Computed values

At the DFT (PBEsol) level, an atomically thin sheet of InScSTe₂ (ε_biax = -2% in plane) (remark: doubtful) shows an E_vac − E_VBM of 4.67 eV. At the r2SCAN+rVV10 level, an atomically thin sheet of gallium monotelluride (GaTe) (ε_biax = -1% in plane) shows an E_vac − E_VBM of 5.56 eV. At the DFT (PBEsol) level, an atomically thin sheet of bismuth sulphide (Bi₂S₃) (ε_biax = +2.4% in plane) shows an E_vac − E_VBM of 6.47 eV. At the DFT (PBEsol) level, an atomically thin sheet of MoSSe (ε_biax = +3% in plane) (remark: doubtful) shows an E_vac − E_VBM of 5.20 eV. At the PBE+D3(BJ) level, an atomically thin sheet of InGaS₂ (-1.5% in-plane uniaxial strain perpendicular to the shortest lattice vector) (remark: doubtful) shows an E_vac − E_VBM of 6.20 eV. At the BLYP level, an atomically thin sheet of In₅GaSe₆ (remark: doubtful) shows an E_vac − E_VBM of 5.66 eV. At the RPBE level, an atomically thin sheet of hafnium(IV) sulfide (HfS₂) (uniaxially strained by -2% along a shortest lattice vector) shows an E_vac − E_VBM of 6.30 eV. At the HSE06@PBE level, an atomically thin sheet of Hf₃S₄Se₂ shows an E_vac − E_VBM of 6.46 eV. According to DFT (PBE), an atomically thin sheet of GeBiInTe₄ (ε_biax = +0.5% in plane) (remark: doubtful) has an E_vac − E_VBM of 4.98 eV. According to HSE06@PBE, a sheet of Bi2SeTe2 (+2% uniaxial strain in its plane, at right angles to a shortest lattice vector) (remark: doubtful) has an E_vac − E_VBM of 6.23 eV. According to PBE0@PBE, an atomically thin sheet of diarsenic triselenide (As₂Se₃) (+2.4% in-plane uniaxial strain perpendicular to the shortest lattice vector) has an E_vac − E_VBM of 5.88 eV. According to DFT (PBEsol), an atomically thin sheet of PtZrSnSe₆ (lattice parameters set to HfZrSnSe₆ values) has an E_vac − E_VBM of 5.81 eV. According to revTPSS, an atomically thin sheet of indium(II) sulfide (InS) (ε_biax = +0.8% in plane) has an E_vac − E_VBM of 6.46 eV. At the HSE06@PBE level, a sheet of GeSb2Se2Te2 (remark: doubtful) shows an E_vac − E_VBM of 4.71 eV. At the DFT (PBE) level, a sheet of HfTiS6 (remark: doubtful) shows an E_vac − E_VBM of 5.74 eV. At the PBEsol+SOC level, an atomically thin sheet of SnSiS₂Se₂ (remark: doubtful) shows an E_vac − E_VBM of 5.66 eV. According to DFT (PBEsol), a sheet of InSe has an E_vac − E_VBM of 6.01 eV. At the HSE06 hybrid DFT level, a sheet of MgCdCl4 (+4% uniaxial strain in its plane, at right angles to a shortest lattice vector) shows an E_vac − E_VBM of 8.78 eV. According to WC, an atomically thin sheet of germanium monophosphide (GeP) (ε_biax = +2.25% in plane) has an E_vac − E_VBM of 5.64 eV. At the DFT (PBEsol) level, an atomically thin sheet of Sn₃PbO₄ (+0.8% in-plane uniaxial strain perpendicular to the shortest lattice vector) (remark: doubtful) shows an E_vac − E_VBM of 5.44 eV. At the DFT (PBE) level, a sheet of HfSeTe shows an E_vac − E_VBM of 4.87 eV. At the DFT (PBE) level, an atomically thin sheet of gallium monosulfide (GaS) shows an E_vac − E_VBM of 6.11 eV. According to optB86b-vdW, an atomically thin sheet of HfZrS₂Se₂ (ε_biax = -2% in plane) has an E_vac − E_VBM of 5.77 eV. According to r2SCAN meta-GGA, a sheet of TiSnS4 (+4.8% biaxial strain in its plane) has an E_vac − E_VBM of 6.86 eV. At the HSE06@PBE level, a sheet of GeBiSbSe4 (remark: doubtful) shows an E_vac − E_VBM of 5.25 eV. According to DFT-LDA, an atomically thin sheet of Ga₄TeSe₂S (remark: doubtful) has an E_vac − E_VBM of 5.75 eV. According to DFT (PBEsol), an atomically thin sheet of WMoO₆ (remark: doubtful) has an E_vac − E_VBM of 8.13 eV. At the DFT-LDA level, an atomically thin sheet of lead monoselenide (PbSe) (+1% in-plane uniaxial strain perpendicular to the shortest lattice vector, other dimensions fixed) shows an E_vac − E_VBM of 4.63 eV. According to r2SCAN meta-GGA, an atomically thin sheet of yttrium trichloride (YCl₃) has an E_vac − E_VBM of 8.76 eV. According to DFT (PBEsol), a sheet of WSeTe (+2.25% uniaxial strain along a shortest lattice vector, other dimensions held) (remark: doubtful) has an E_vac − E_VBM of 5.36 eV. At the DFT (PBE) level, an atomically thin sheet of SnSb₂S₂Te₂ (remark: doubtful) shows an E_vac − E_VBM of 4.52 eV. According to rSCAN, an atomically thin sheet of ZrSSe (ε_biax = +2% in plane) (remark: doubtful) has an E_vac − E_VBM of 6.36 eV.